DFT results

Within PET-OMAD-S (machine-learned potential), In7PAs3Sb3 (space group #44) is found to have a mean atomic volume of 30.4 Å^3/atom.